## BaNbF7 (No. 11), negative charge carriers (e⁻)
r2SCAN+SOC results
remark: The electrons are so heavy that they may hop rather than move in bands, which the calculation assumes
Seebeck coefficient S at T = 600 K and doping concentration 1e+18 cm⁻³: -841 uV/K
Seebeck coefficient S at T = 600 K and doping concentration 1e+19 cm⁻³: -643 uV/K
Seebeck coefficient S at T = 600 K and doping concentration 1e+20 cm⁻³: -444 uV/K
Seebeck coefficient S at T = 600 K and doping concentration 1e+21 cm⁻³: -244 uV/K

## ZrP2O7 (No. 58), free holes
r2SCAN+SOC results
Seebeck coefficient S at T = 600 K and doping concentration 1e+18 cm⁻³: 748 uV/K
Seebeck coefficient S at T = 600 K and doping concentration 1e+19 cm⁻³: 550 uV/K
Seebeck coefficient S at T = 600 K and doping concentration 1e+20 cm⁻³: 353 uV/K
Seebeck coefficient S at T = 600 K and doping concentration 1e+21 cm⁻³: 167 uV/K

## RbAuBr3 (No. 12), negative charge carriers (e⁻)
r2SCAN+SOC results
remark: The undoped crystal's own electrons and holes change the coefficient by 10 μV/K or more up to 10¹⁹ per cm³ at 600 K and up to 10¹⁹ at 900 K, and the second set's often at heavier doping and lower temperature too. Those values hang on the gap, and on giving electrons and holes the same relaxation time. r2SCAN usually makes a gap too narrow. HSE06 gives these bands a gap of 0.76 eV
Seebeck coefficient S at T = 600 K and doping concentration 1e+18 cm⁻³: -225 uV/K
Seebeck coefficient S at T = 600 K and doping concentration 1e+19 cm⁻³: -300 uV/K
Seebeck coefficient S at T = 600 K and doping concentration 1e+20 cm⁻³: -122 uV/K
Seebeck coefficient S at T = 600 K and doping concentration 1e+21 cm⁻³: -39 uV/K

## Ca2B2O5 (No. 14), negative charge carriers (e⁻)
HSE06+SOC results
Seebeck coefficient S at T = 600 K and doping concentration 1e+18 cm⁻³: -501 uV/K
Seebeck coefficient S at T = 600 K and doping concentration 1e+19 cm⁻³: -305 uV/K
Seebeck coefficient S at T = 600 K and doping concentration 1e+20 cm⁻³: -131 uV/K

## SrPtSi (No. 198), free holes
r2SCAN+SOC results
remark: The undoped crystal's own electrons and holes change the coefficient by 10 μV/K or more up to 10²¹ per cm³ at 300 K, up to 10²¹ at 600 K and up to 10²¹ at 900 K, and the second set's often at heavier doping and lower temperature too. Those values hang on the overlap, and on giving electrons and holes the same relaxation time. HSE06 gives these bands no gap
Seebeck coefficient S at T = 600 K and doping concentration 1e+18 cm⁻³: 14 uV/K
Seebeck coefficient S at T = 600 K and doping concentration 1e+19 cm⁻³: 14 uV/K
Seebeck coefficient S at T = 600 K and doping concentration 1e+20 cm⁻³: 14 uV/K
Seebeck coefficient S at T = 600 K and doping concentration 1e+21 cm⁻³: 15 uV/K

## Ca2NI (No. 194), negative charge carriers (e⁻)
HSE06+SOC results
Seebeck coefficient S at T = 600 K and doping concentration 1e+18 cm⁻³: -649 uV/K
Seebeck coefficient S at T = 600 K and doping concentration 1e+19 cm⁻³: -451 uV/K
Seebeck coefficient S at T = 600 K and doping concentration 1e+20 cm⁻³: -258 uV/K
Seebeck coefficient S at T = 600 K and doping concentration 1e+21 cm⁻³: -97 uV/K

## BiAs2S4 (No. 1), negative charge carriers (e⁻)
HSE06+SOC results
Seebeck coefficient S at T = 600 K and doping concentration 1e+18 cm⁻³: -628 uV/K
Seebeck coefficient S at T = 600 K and doping concentration 1e+19 cm⁻³: -430 uV/K
Seebeck coefficient S at T = 600 K and doping concentration 1e+20 cm⁻³: -238 uV/K
Seebeck coefficient S at T = 600 K and doping concentration 1e+21 cm⁻³: -76 uV/K

## YNiBC (No. 129), negative charge carriers (e⁻)
r2SCAN+SOC results
remark: The undoped crystal's own electrons and holes change the coefficient by 10 μV/K or more up to 10²¹ per cm³ at 300 K, up to 10²¹ at 600 K and up to 10²¹ at 900 K, and the second set's often at heavier doping and lower temperature too. Those values hang on the overlap, and on giving electrons and holes the same relaxation time. r2SCAN can close a real gap. HSE06 gives these bands no gap
Seebeck coefficient S at T = 600 K and doping concentration 1e+18 cm⁻³: -9 uV/K
Seebeck coefficient S at T = 600 K and doping concentration 1e+19 cm⁻³: -9 uV/K
Seebeck coefficient S at T = 600 K and doping concentration 1e+20 cm⁻³: -8 uV/K
Seebeck coefficient S at T = 600 K and doping concentration 1e+21 cm⁻³: -8 uV/K

## RbNaMgP2O7 (Cmc21), holes
HSE06+SOC results
Seebeck coefficient S at T = 600 K and doping concentration 1e+18 cm⁻³: 777 uV/K
Seebeck coefficient S at T = 600 K and doping concentration 1e+19 cm⁻³: 578 uV/K
Seebeck coefficient S at T = 600 K and doping concentration 1e+20 cm⁻³: 379 uV/K
Seebeck coefficient S at T = 600 K and doping concentration 1e+21 cm⁻³: 175 uV/K

## Ag3Sn2Ge3P6 (I-43m), electrons
r2SCAN+SOC results
remark: The undoped crystal's own electrons and holes change the coefficient by 10 μV/K or more up to 10¹⁸ per cm³ at 300 K, up to 10¹⁹ at 600 K and up to 10²⁰ at 900 K, and the second set's often at heavier doping and lower temperature too. Those values hang on the gap, and on giving electrons and holes the same relaxation time. r2SCAN usually makes a gap too narrow. HSE06 gives these bands a gap of 0.49 eV
Seebeck coefficient S at T = 600 K and doping concentration 1e+18 cm⁻³: -128 uV/K
Seebeck coefficient S at T = 600 K and doping concentration 1e+19 cm⁻³: -234 uV/K
Seebeck coefficient S at T = 600 K and doping concentration 1e+20 cm⁻³: -184 uV/K
Seebeck coefficient S at T = 600 K and doping concentration 1e+21 cm⁻³: -73 uV/K

## MgCdZn2Se4 (No. 121), negative charge carriers (e⁻)
HSE06+SOC results
Seebeck coefficient S at T = 600 K and doping concentration 1e+18 cm⁻³: -346 uV/K
Seebeck coefficient S at T = 600 K and doping concentration 1e+19 cm⁻³: -163 uV/K
Seebeck coefficient S at T = 600 K and doping concentration 1e+20 cm⁻³: -49 uV/K

## BaSe2O5 (P21/c), electrons
HSE06+SOC results
Seebeck coefficient S at T = 600 K and doping concentration 1e+18 cm⁻³: -734 uV/K
Seebeck coefficient S at T = 600 K and doping concentration 1e+19 cm⁻³: -536 uV/K
Seebeck coefficient S at T = 600 K and doping concentration 1e+20 cm⁻³: -338 uV/K
Seebeck coefficient S at T = 600 K and doping concentration 1e+21 cm⁻³: -143 uV/K

## Al4As2O9 (No. 55), negative charge carriers (e⁻)
r2SCAN+SOC results
Seebeck coefficient S at T = 600 K and doping concentration 1e+18 cm⁻³: -567 uV/K
Seebeck coefficient S at T = 600 K and doping concentration 1e+19 cm⁻³: -370 uV/K
Seebeck coefficient S at T = 600 K and doping concentration 1e+20 cm⁻³: -184 uV/K
Seebeck coefficient S at T = 600 K and doping concentration 1e+21 cm⁻³: -58 uV/K

## Rb2Te5 (C2/m), electrons
HSE06+SOC results
Seebeck coefficient S at T = 600 K and doping concentration 1e+18 cm⁻³: -627 uV/K
Seebeck coefficient S at T = 600 K and doping concentration 1e+19 cm⁻³: -430 uV/K
Seebeck coefficient S at T = 600 K and doping concentration 1e+20 cm⁻³: -239 uV/K
Seebeck coefficient S at T = 600 K and doping concentration 1e+21 cm⁻³: -72 uV/K

## Cu2ZnGeTe3S (No. 8), free holes
HSE06+SOC results
Seebeck coefficient S at T = 600 K and doping concentration 1e+18 cm⁻³: 378 uV/K
Seebeck coefficient S at T = 600 K and doping concentration 1e+19 cm⁻³: 316 uV/K
Seebeck coefficient S at T = 600 K and doping concentration 1e+20 cm⁻³: 162 uV/K
Seebeck coefficient S at T = 600 K and doping concentration 1e+21 cm⁻³: 88 uV/K

## InBF4 (No. 31), negative charge carriers (e⁻)
r2SCAN+SOC results
Seebeck coefficient S at T = 600 K and doping concentration 1e+18 cm⁻³: -677 uV/K
Seebeck coefficient S at T = 600 K and doping concentration 1e+19 cm⁻³: -480 uV/K
Seebeck coefficient S at T = 600 K and doping concentration 1e+20 cm⁻³: -287 uV/K
Seebeck coefficient S at T = 600 K and doping concentration 1e+21 cm⁻³: -119 uV/K

## Li5NBr2 (No. 71), negative charge carriers (e⁻)
HSE06+SOC results
Seebeck coefficient S at T = 600 K and doping concentration 1e+18 cm⁻³: -456 uV/K
Seebeck coefficient S at T = 600 K and doping concentration 1e+19 cm⁻³: -262 uV/K
Seebeck coefficient S at T = 600 K and doping concentration 1e+20 cm⁻³: -99 uV/K

## BiRuSe (No. 14), negative charge carriers (e⁻)
r2SCAN+SOC results
remark: The undoped crystal's own electrons and holes change the coefficient by 10 μV/K or more up to 10¹⁹ per cm³ at 600 K and up to 10²⁰ at 900 K, and the second set's often at heavier doping and lower temperature too. Those values hang on the gap, and on giving electrons and holes the same relaxation time. r2SCAN usually makes a gap too narrow. HSE06 gives these bands a gap of 0.80 eV
Seebeck coefficient S at T = 600 K and doping concentration 1e+18 cm⁻³: -213 uV/K
Seebeck coefficient S at T = 600 K and doping concentration 1e+19 cm⁻³: -396 uV/K
Seebeck coefficient S at T = 600 K and doping concentration 1e+20 cm⁻³: -237 uV/K
Seebeck coefficient S at T = 600 K and doping concentration 1e+21 cm⁻³: -82 uV/K

## Ag2SnTe3 (Cmc21), holes
HSE06+SOC results
Seebeck coefficient S at T = 600 K and doping concentration 1e+18 cm⁻³: 333 uV/K
Seebeck coefficient S at T = 600 K and doping concentration 1e+19 cm⁻³: 332 uV/K
Seebeck coefficient S at T = 600 K and doping concentration 1e+20 cm⁻³: 168 uV/K
Seebeck coefficient S at T = 600 K and doping concentration 1e+21 cm⁻³: 57 uV/K

## Y2CF2 (No. 164), free holes
HSE06+SOC results
Seebeck coefficient S at T = 600 K and doping concentration 1e+18 cm⁻³: 811 uV/K
Seebeck coefficient S at T = 600 K and doping concentration 1e+19 cm⁻³: 613 uV/K
Seebeck coefficient S at T = 600 K and doping concentration 1e+20 cm⁻³: 415 uV/K
Seebeck coefficient S at T = 600 K and doping concentration 1e+21 cm⁻³: 224 uV/K

## K2PtC2 (P-3m1), electrons
r2SCAN+SOC results
remark: The undoped crystal's own electrons and holes change the coefficient by 10 μV/K or more up to 10¹⁸ per cm³ at 600 K and up to 10¹⁹ at 900 K, and the second set's often at heavier doping and lower temperature too. Those values hang on the gap, and on giving electrons and holes the same relaxation time. r2SCAN usually makes a gap too narrow. HSE06 gives these bands a gap of 1.32 eV
Seebeck coefficient S at T = 600 K and doping concentration 1e+18 cm⁻³: -555 uV/K
Seebeck coefficient S at T = 600 K and doping concentration 1e+19 cm⁻³: -370 uV/K
Seebeck coefficient S at T = 600 K and doping concentration 1e+20 cm⁻³: -185 uV/K
Seebeck coefficient S at T = 600 K and doping concentration 1e+21 cm⁻³: -57 uV/K

## Ba4PdO6 (No. 167), negative charge carriers (e⁻)
HSE06+SOC results
Seebeck coefficient S at T = 600 K and doping concentration 1e+18 cm⁻³: -796 uV/K
Seebeck coefficient S at T = 600 K and doping concentration 1e+19 cm⁻³: -598 uV/K
Seebeck coefficient S at T = 600 K and doping concentration 1e+20 cm⁻³: -399 uV/K
Seebeck coefficient S at T = 600 K and doping concentration 1e+21 cm⁻³: -196 uV/K

## alpha-Mg3Bi2, negative charge carriers (e⁻)
r2SCAN+SOC results
remark: The undoped crystal's own electrons and holes change the coefficient by 10 μV/K or more up to 10²⁰ per cm³ at 300 K, up to 10²⁰ at 600 K and up to 10²⁰ at 900 K, and the second set's often at heavier doping and lower temperature too. Those values hang on the overlap, and on giving electrons and holes the same relaxation time. r2SCAN can close a real gap. HSE06 gives these bands no gap
Seebeck coefficient S at T = 600 K and doping concentration 1e+18 cm⁻³: -77 uV/K
Seebeck coefficient S at T = 600 K and doping concentration 1e+19 cm⁻³: -79 uV/K
Seebeck coefficient S at T = 600 K and doping concentration 1e+20 cm⁻³: -92 uV/K
Seebeck coefficient S at T = 600 K and doping concentration 1e+21 cm⁻³: -60 uV/K

## BiAl2Se4 (P4/nnc), electrons
r2SCAN+SOC results
Seebeck coefficient S at T = 600 K and doping concentration 1e+18 cm⁻³: -698 uV/K
Seebeck coefficient S at T = 600 K and doping concentration 1e+19 cm⁻³: -500 uV/K
Seebeck coefficient S at T = 600 K and doping concentration 1e+20 cm⁻³: -300 uV/K
Seebeck coefficient S at T = 600 K and doping concentration 1e+21 cm⁻³: -89 uV/K